Calculated properties

When GaCl2F (P6_3/m, #176) is calculated with optB86b-vdW, the density is 2.47 g/cm³ and the energy above competing phases is 63 meV/atom. We ran HSE on ramsdellite-type titanium dioxide and found that its calculated band gap is 4.13 eV. Experiment gives TiO2 (anatase, I41/amd) a band gap of 3.25 eV. We ran r²SCAN on the (111) Ce2ZrO6 surface (Ccce, #68) and found that its surface energy is 1.07 J/m2. We ran r²SCAN on the (010) surface of Lu12Zr10O34(BO4)(PO4) (Cm, #8) (remark: perhaps lowered by a distortion) and found that its surface energy is 1.13 J/m2. We ran r²SCAN on Ac3Ru4Ge13 (Pm-3n) and found that its volume is 20.1 Å³/atom. We ran r2SCAN+rVV10 on boron sillenite (Bi12BO20) and found that its density is 9.54 g/cm³, its energy above competing phases is 36 meV/atom, its cohesive energy is 4.25 eV/atom and its states at Fermi level is 0.29 per eV per atom. We ran r²SCAN on VAlB4 (Immm, #71) and found that its net moment is 0.00 μB/atom. We ran HSE06+D3 on Cs8Li4Ga3AlAs8 (C2, #5) and found that its net moment is 0.00 μB/atom. We ran HSE on BiNb5O15 (P-1) and found that its calculated band gap is 2.91 eV. We ran r2SCAN+U+rVV10 on TlFe(BO3)(NO3) (R3, #146) and found that its bulk modulus is 39 GPa. We ran r2SCAN+rVV10 on Cs2KCa2F7 (I4/mmm) and found that its net moment is 0.00 μB/atom. When CaHfN2 (I4_1/amd, #141) is calculated with r²SCAN, the energy of formation is -1.70 eV/atom.